Calculated properties

Calculations on the band of the Si-O stretch of OH bonded to Si (mixed with the symmetric N-C stretch of CH3 bonded to N; the higher in wavenumber of 2 such; 2 modes per cell) at the reacting site after the step O-H* + Mo(NMe2)4 → O-Mo(NMe2)3* + HNMe2 on α-cristobalite SiO2(101) surface with 4.9 single silanol groups per nm² (in-plane cell area of 1.6 nm²) with rev-vdW-DF2 (remark: the product may have lower forms) yield a mean length of the bonds involved in the stretch of 1.629 Å.